Within PBEsol ΔSCF on r2SCAN+rVV10 geometries, a C atom (in C3H9Pt; bonded to 3 H and Pt) of reacted Pt(MeCp)Me3 (split into C3H9Pt (on Si and Ti) and C6H7 (on Ti)) on clean C54-TiSi2(001) (surface coverage 0.64 nm⁻²) (remark: its lab check passed, but had no case like this; the thin slab distorts; the surface is metastable, as it has a lower form; other products may be lower) is found to have a C 1s binding energy (referenced to the Fermi level, calibrated to one measured line) of 283.84 eV. A C atom (bonded to 3 H and C; 2.1 Å above the adsorbate-free surface's top heavy atom) of intact adsorbed iPrOH on hydroxylated anatase TiO2(001), with 4.7 terminal OH per nm² (coverage 0.78 per nm²) was studied in r2SCAN ΔSCF on r2SCAN+rVV10 geometries (remark: the real surface's full reconstruction is left out), where its EB(C 1s) (adsorbate-free surface E_vac = 0, calibrated to one experimental line) equals 290.68 eV.